HSE06+SOC predicts that Si0.0625Ge0.9375/Si0.59375Ge0.40625 on Si(001) has a conduction band offset E$_{c}$(Si$_{0.59375}$Ge$_{0.40625}$) − E$_{c}$(Si$_{0.0625}$Ge$_{0.9375}$) of -0.224 eV, a valence band offset E$_{v}$(Si$_{0.0625}$Ge$_{0.9375}$) − E$_{v}$(Si$_{0.59375}$Ge$_{0.40625}$) of 0.557 eV, a calculated E$_{g}$(Si$_{0.0625}$Ge$_{0.9375}$) of 0.498 eV and a calculated E$_{g}$(Si$_{0.59375}$Ge$_{0.40625}$) of 0.831 eV.

HSE06+SOC gives the junction between In$_{0.125}$Ga$_{0.875}$As and InP on InP(001) a conduction band offset E$_{c}$(InP) − E$_{c}$(In$_{0.125}$Ga$_{0.875}$As) of 0.192 eV, a valence band offset E$_{v}$(In$_{0.125}$Ga$_{0.875}$As) − E$_{v}$(InP) of 0.576 eV, a calculated E$_{g}$(In$_{0.125}$Ga$_{0.875}$As) of 0.616 eV and a calculated E$_{g}$(InP) of 1.38 eV.

HSE06+SOC predicts that the junction between GaSb and InAs$_{0.75}$P$_{0.25}$ on AlAs$_{0.125}$Sb$_{0.875}$(001) has a conduction band offset E$_{c}$(InAs$_{0.75}$P$_{0.25}$) − E$_{c}$(GaSb) of -0.764 eV, a valence band offset E$_{v}$(GaSb) − E$_{v}$(InAs$_{0.75}$P$_{0.25}$) of 0.611 eV, a calculated E$_{g}$(GaSb) of 0.598 eV and a calculated E$_{g}$(InAs$_{0.75}$P$_{0.25}$) of 0.445 eV.

HSE06+SOC gives the junction between Al$_{0.4375}$Ga$_{0.5625}$As and MgS$_{0.5625}$Se$_{0.4375}$ on Al$_{0.375}$Ga$_{0.625}$As(110) (remark: this method failed a lab check: barrier for electrons) a conduction band offset E$_{c}$(MgS$_{0.5625}$Se$_{0.4375}$) − E$_{c}$(Al$_{0.4375}$Ga$_{0.5625}$As) of -0.0765 eV.

HSE06+SOC gives the junction between Si$_{0.75}$Ge$_{0.25}$ and Si$_{0.4375}$Ge$_{0.5625}$ on Si(001) a conduction band offset E$_{c}$(Si$_{0.4375}$Ge$_{0.5625}$) − E$_{c}$(Si$_{0.75}$Ge$_{0.25}$) of 0.121 eV, a valence band offset E$_{v}$(Si$_{0.75}$Ge$_{0.25}$) − E$_{v}$(Si$_{0.4375}$Ge$_{0.5625}$) of -0.323 eV, a calculated E$_{g}$(Si$_{0.75}$Ge$_{0.25}$) of 0.935 eV and a calculated E$_{g}$(Si$_{0.4375}$Ge$_{0.5625}$) of 0.733 eV.

a dielectric-dependent hybrid+SOC predicts that the junction between K$_{0.5}$Ag$_{0.5}$Ta$_{0.5}$Nb$_{0.5}$O$_{3}$ and Sr$_{0.5}$Pb$_{0.5}$TiO$_{3}$ on K$_{0.5}$Ag$_{0.5}$Ta$_{0.5}$Nb$_{0.5}$O$_{3}$(001) (remark: this method failed a lab check: barrier for electrons) has a conduction band offset E$_{c}$(Sr$_{0.5}$Pb$_{0.5}$TiO$_{3}$) − E$_{c}$(K$_{0.5}$Ag$_{0.5}$Ta$_{0.5}$Nb$_{0.5}$O$_{3}$) of 0.221 eV.

a dielectric-dependent hybrid+SOC gives the junction between PbHfO$_{3}$ and KTaO$_{3}$ on Sr$_{0.5}$Ca$_{0.5}$ZrO$_{3}$(001) (remark: this method failed a lab check: barrier for electrons) a conduction band offset E$_{c}$(KTaO$_{3}$) − E$_{c}$(PbHfO$_{3}$) of -0.652 eV.

HSE06+SOC gives GaAs/In0.375Ga0.625As on In0.375Ga0.625As(001) a conduction band offset E$_{c}$(In$_{0.375}$Ga$_{0.625}$As) − E$_{c}$(GaAs) of -0.241 eV, a valence band offset E$_{v}$(GaAs) − E$_{v}$(In$_{0.375}$Ga$_{0.625}$As) of 0.103 eV, a calculated E$_{g}$(GaAs) of 0.880 eV and a calculated E$_{g}$(In$_{0.375}$Ga$_{0.625}$As) of 0.743 eV.

HSE06+SOC gives the junction between In$_{0.5}$Ga$_{0.5}$As and In$_{0.5}$Al$_{0.3125}$Ga$_{0.1875}$As$_{0.3125}$P$_{0.6875}$ on InP(001) a conduction band offset E$_{c}$(In$_{0.5}$Al$_{0.3125}$Ga$_{0.1875}$As$_{0.3125}$P$_{0.6875}$) − E$_{c}$(In$_{0.5}$Ga$_{0.5}$As) of 0.587 eV, a valence band offset E$_{v}$(In$_{0.5}$Ga$_{0.5}$As) − E$_{v}$(In$_{0.5}$Al$_{0.3125}$Ga$_{0.1875}$As$_{0.3125}$P$_{0.6875}$) of 0.338 eV, a calculated E$_{g}$(In$_{0.5}$Ga$_{0.5}$As) of 0.652 eV and a calculated E$_{g}$(In$_{0.5}$Al$_{0.3125}$Ga$_{0.1875}$As$_{0.3125}$P$_{0.6875}$) of 1.58 eV.

HSE06+SOC gives the junction between InP and CdS$_{0.875}$Te$_{0.125}$ on InP(110) (remark: this method failed a lab check: barrier for electrons) a conduction band offset E$_{c}$(CdS$_{0.875}$Te$_{0.125}$) − E$_{c}$(InP) of -0.176 eV.

HSE06+SOC gives the junction between In$_{0.125}$Al$_{0.875}$As$_{0.9375}$P$_{0.0625}$ and AlAs$_{0.9375}$P$_{0.0625}$ on GaAs(001) a conduction band offset E$_{c}$(AlAs$_{0.9375}$P$_{0.0625}$) − E$_{c}$(In$_{0.125}$Al$_{0.875}$As$_{0.9375}$P$_{0.0625}$) of -0.0166 eV, a valence band offset E$_{v}$(In$_{0.125}$Al$_{0.875}$As$_{0.9375}$P$_{0.0625}$) − E$_{v}$(AlAs$_{0.9375}$P$_{0.0625}$) of 0.122 eV, a calculated E$_{g}$(In$_{0.125}$Al$_{0.875}$As$_{0.9375}$P$_{0.0625}$) of 1.88 eV and a calculated E$_{g}$(AlAs$_{0.9375}$P$_{0.0625}$) of 1.99 eV.

HSE06+SOC predicts that In0.8125Ga0.1875As/In0.6875Ga0.3125As0.75Sb0.25 on In0.625Al0.375As(001) has a conduction band offset E$_{c}$(In$_{0.6875}$Ga$_{0.3125}$As$_{0.75}$Sb$_{0.25}$) − E$_{c}$(In$_{0.8125}$Ga$_{0.1875}$As) of 0.105 eV, a valence band offset E$_{v}$(In$_{0.8125}$Ga$_{0.1875}$As) − E$_{v}$(In$_{0.6875}$Ga$_{0.3125}$As$_{0.75}$Sb$_{0.25}$) of -0.308 eV, a calculated E$_{g}$(In$_{0.8125}$Ga$_{0.1875}$As) of 0.412 eV and a calculated E$_{g}$(In$_{0.6875}$Ga$_{0.3125}$As$_{0.75}$Sb$_{0.25}$) of 0.209 eV.